Formula  Symmetry  Functional  Result
rhombohedral Ba3YInS6  R-3c, #167  r²SCAN+rVV10  Ba 5p electron count per atom (filled states) 6.0; occupied Ba 5p band center relative to the valence band maximum -11.78 eV; Y 4d electron count per atom (filled states) 1.8; In 5s electron count per atom (filled states) 0.9; occupied In 5s band center relative to the valence band maximum -5.99 eV; In 5p electron count per atom (filled states) 1.7
C12H12N4NiO4  Fddd  r²SCAN+rVV10  Ni 3d electron count per atom (filled states) 8.3; occupied Ni 3d band center relative to the valence band maximum -1.58 eV; C 2p electron count per atom (filled states) 2.6; occupied C 2p band center relative to the valence band maximum -5.71 eV; O 2p electron count per atom (filled states) 4.7; occupied O 2p band center relative to the valence band maximum -4.72 eV
monoclinic Rb2NiPd2O6  C2/m, #12  r²SCAN+U  Rb 4p electron count per atom (filled states) 5.9; occupied Rb 4p band center relative to the valence band maximum -10.37 eV; Ni 3d electron count per atom (filled states) 8.2; occupied Ni 3d band center relative to the valence band maximum -2.38 eV; Pd 4d electron count per atom (filled states) 7.9; occupied Pd 4d band center relative to the valence band maximum -3.61 eV
Cu4Zn4Ga  I4/mmm  r²SCAN  Ga 4p electron count per atom (filled states) 3.4; Ga 4p-band center vs. E_F (occupied states) -4.24 eV
orthorhombic KV2O4(IO3)3  Ima2, #46  r²SCAN  O 2p electron count per atom (filled states) 4.9; occupied O 2p band center relative to the valence band maximum -2.44 eV
monoclinic Y6GaSe3S2  C2/m, #12  r²SCAN  Y 4d electron count per atom (filled states) 2.1; Ga 4s electron count per atom (filled states) 1.2; Ga 4s-band center vs. E_F (occupied states) -6.41 eV; Ga 4p electron count per atom (filled states) 2.6; Ga 4p-band center vs. E_F (occupied states) -1.47 eV; Se 4p electron count per atom (filled states) 4.6
tetragonal Ba5Al  P4/mmm, #123  r²SCAN  Ba 5p electron count per atom (filled states) 6.0; Ba 5p-band center vs. E_F (occupied states) -14.66 eV; Al 3p electron count per atom (filled states) 2.9; Al 3p-band center vs. E_F (occupied states) -0.94 eV
triclinic MgMnSiO5  P-1, #2  r²SCAN+U  Mn 3d electron count per atom (filled states) 4.8; occupied Mn 3d band center relative to the valence band maximum -4.04 eV; Si 3p electron count per atom (filled states) 0.9; occupied Si 3p band center relative to the valence band maximum -4.83 eV; O 2p electron count per atom (filled states) 5.1; occupied O 2p band center relative to the valence band maximum -3.10 eV
YIn2GaBr6  R3  r²SCAN+rVV10  Y 4d electron count per atom (filled states) 1.7; In 5s electron count per atom (filled states) 2.0; occupied In 5s band center relative to the valence band maximum -2.31 eV; In 5p electron count per atom (filled states) 0.8; Ga 4s electron count per atom (filled states) 1.9; occupied Ga 4s band center relative to the valence band maximum -3.03 eV
monoclinic Ti(AsO4)F  C2/c, #15  r²SCAN  Ti 3d electron count per atom (filled states) 1.9; occupied Ti 3d band center relative to the valence band maximum -3.57 eV; As 4s electron count per atom (filled states) 0.5; occupied As 4s band center relative to the valence band maximum -8.31 eV; As 4p electron count per atom (filled states) 1.1; occupied As 4p band center relative to the valence band maximum -4.60 eV
tetragonal LaGdCu2O2Te2  P4mm, #99  r²SCAN  La 5d electron count per atom (filled states) 1.4; occupied La 5d band center relative to the valence band maximum -4.51 eV; La 4f electron count per atom (filled states) 0.2; occupied La 4f band center relative to the valence band maximum -3.43 eV; Gd 5d electron count per atom (filled states) 1.4; occupied Gd 5d band center relative to the valence band maximum -4.52 eV
BaSrBiMgO6  F-43m  r²SCAN  O 2p electron count per atom (filled states) 5.2; O 2p-band center vs. E_F (occupied states) -1.59 eV
hexagonal Mg4Pt2InAl  P-6m2, #187  r²SCAN  Al 3p electron count per atom (filled states) 2.9; Al 3p-band center vs. E_F (occupied states) -2.87 eV
orthorhombic TaNiTe5  Cmcm, #63  r²SCAN+rVV10  Ni 3d electron count per atom (filled states) 8.8; Ni 3d-band center vs. E_F (occupied states) -2.38 eV; Ta 5d electron count per atom (filled states) 4.1; Ta 5d-band center vs. E_F (occupied states) -2.82 eV; Te 5s electron count per atom (filled states) 1.9; Te 5s-band center vs. E_F (occupied states) -11.45 eV
monoclinic Ga2SBr2  P21/m, #11  r²SCAN+rVV10  Ga 4s electron count per atom (filled states) 1.1; occupied Ga 4s band center relative to the valence band maximum -6.10 eV; Ga 4p electron count per atom (filled states) 1.7; S 3p electron count per atom (filled states) 4.6; occupied S 3p band center relative to the valence band maximum -1.82 eV; Br 4p electron count per atom (filled states) 5.2
trigonal CaYCu2Ge2  P-3m1, #164  r²SCAN  Ge 4p electron count per atom (filled states) 3.7; Ge 4p-band center vs. E_F (occupied states) -2.10 eV